DFT results

Q: What does r²SCAN with spin–orbit coupling give for free carriers (electrons) in GaSr3N3 (P6_3/m) (remark: The undoped crystal's own electrons and holes change the coefficient by 10 μV/K or more up to 10¹⁸ per cm³ at 900 K, and the second set's often at heavier doping and lower temperature too. Those values hang on the gap, and on giving electrons and holes the same relaxation time. r2SCAN usually makes a gap too narrow. HSE06 gives these bands a gap of 1.43 eV)?
A: The Seebeck coefficient at 300 K (doping 1e+18 per cm³) is -314 μV/K, the Seebeck coefficient at 300 K (doping 1e+19 per cm³) is -137 μV/K and the Seebeck coefficient at 300 K (doping 1e+20 per cm³) is -38 μV/K.